First-principles data

## wurtzite lithium fluoride
r2SCAN meta-GGA results
density: 2.19 g/cm³
energy above competing phases: 32 meV/atom
cohesive energy: 4.37 eV/atom
observed: LiF (Fm-3m): cohesive energy = 203.8 kcal/mol, or 4.419 eV per atom; LiF (phase not stated): density = 2.64 g/cm³ (single crystal, 4 K)

## Ca₃ZnCoO₆ (R-3c, No. 167)
r2SCAN+U results
density: 4.53 g/cm³
energy above competing phases: 3 meV/atom